DFT results

crystal; functional; remark; result
tetragonal PrSF(001)/tetragonal thorium oxysulfide (001) stack; r²SCAN+rVV10 with HSE06 band edges; 4f levels left out; "valence band lineup (PrSF measured from ThOS) -0.38 eV; conduction band lineup (PrSF measured from ThOS) -0.15 eV"
tetragonal copper indium sulfide (110)/tetragonal InGaP2(100) [zincblende (110)] stack; r²SCAN+rVV10; not checked against measurements; "valence band lineup (CuInS2 measured from InGaP2) 0.28 eV; conduction band lineup (CuInS2 measured from InGaP2) -0.75 eV"
orthorhombic Ba2ZnAs2(110)/ε-GaSe(0001) stack; r²SCAN+rVV10 with HSE06 band edges; -; "valence band lineup (Ba2ZnAs2 measured from GaSe) 1.50 eV; conduction band lineup (Ba2ZnAs2 measured from GaSe) 0.84 eV"
orthorhombic bismuth vanadate (010)/rock-salt cadmium oxide (100) stack; r²SCAN+rVV10 with HSE06 band edges; -; "valence band lineup (BiVO4 measured from CdO) -1.27 eV; conduction band lineup (BiVO4 measured from CdO) 1.40 eV"
F-43m AlP(110) on R-3m SrUO4(11-20); r²SCAN+rVV10 with HSE06 band edges; -; "valence band lineup (AlP measured from SrUO4) 2.25 eV; conduction band lineup (AlP measured from SrUO4) 1.15 eV"
tetragonal copper aluminum diselenide (110)/tetragonal zinc silicon arsenide (110) stack; r²SCAN+rVV10; not checked against measurements; "valence band lineup (CuAlSe2 measured from ZnSiAs2) -0.18 eV; conduction band lineup (CuAlSe2 measured from ZnSiAs2) 0.01 eV"
orthorhombic strontium stannate (001)/half-Heusler yttrium platinum antimonide (110) stack; r²SCAN+rVV10 with HSE06 band edges; -; "valence band lineup (SrSnO3 measured from YPtSb) -3.75 eV; conduction band lineup (SrSnO3 measured from YPtSb) -0.82 eV"
tetragonal strontium disulfide (100)/trigonal lanthanum oxysulfide (01-11) stack; r²SCAN+rVV10 with HSE06 band edges; -; "valence band lineup (SrS2 measured from La2O2S) 1.39 eV; conduction band lineup (SrS2 measured from La2O2S) -0.31 eV"
orthorhombic germanium selenide (100)/orthorhombic Sr3P4(010) stack; r²SCAN+rVV10 with HSE06 band edges; -; "valence band lineup (GeSe measured from Sr3P4) 0.26 eV; conduction band lineup (GeSe measured from Sr3P4) 0.09 eV"
tetragonal niobium dioxide (100)/rhombohedral zirconium dichloride (0001) stack; r²SCAN+rVV10 with HSE06 band edges; -; "valence band lineup (NbO2 measured from ZrCl2) -0.57 eV; conduction band lineup (NbO2 measured from ZrCl2) -0.42 eV"
Fm-3m Mg2Sn(111) on P63/mmc LaSeF(0001); r²SCAN+rVV10 with HSE06 band edges; -; "valence band lineup (Mg2Sn measured from LaSeF) 1.67 eV; conduction band lineup (Mg2Sn measured from LaSeF) -0.74 eV"
cubic zinc sulfide (110)/zircon-type hafnium silicate (101) stack; r²SCAN+rVV10 with HSE06 band edges; -; "valence band lineup (ZnS measured from HfSiO4) 2.21 eV; conduction band lineup (ZnS measured from HfSiO4) -1.67 eV"